When Te₂S [C2] is calculated with r²SCAN+rVV10, the bulk modulus B is 22 GPa.
When OsPPo [P21/c] is calculated with DFT-r2SCAN, the volume per atom is 20.1 Å³/atom.
We ran DFT-r2SCAN on Heᵢ in NaTaPd₆ [P4/mmm] and found that its single-atom helium binding energy in the host is -2.14 eV, its volume change on inserting one He atom is 9.5 Å³ and its ΔM_tot of the cell on adding one He atom is 0.00 Bohr magnetons.
We ran HSE06+D3 on Al₂GeSe₄ [R3̄m] and found that its magnetic moment per atom is 0.00 Bohr magnetons per atom.
When NiAl2GeO6 [R3] is calculated with r²SCAN+U, the computed VBM–CBM gap is 4.40 eV.
We ran DFT-r2SCAN on Bi₄Si₃S₁₂ [I4̄3d] and found that its volume per atom is 25.4 Å³/atom.
When LaGaC6 [P6/mmm] is calculated with r²SCAN+D4, the calculated density is 4.66 g cm⁻³, the signed distance to the hull of all other phases (positive above) is -10 meV/atom and the DOS at the Fermi level is 0.11 per eV per atom.
We ran r²SCAN0 on MnAl₇F₂₄ [P1̄] (remark: the magnetic order is undecided) and found that its maximum on-site magnetic moment is 3.28 Bohr magnetons, its μ0M is 0.13 T and its energy gain of the FM state over the most stable alternative spin configuration is 0.0 meV per magnetic atom.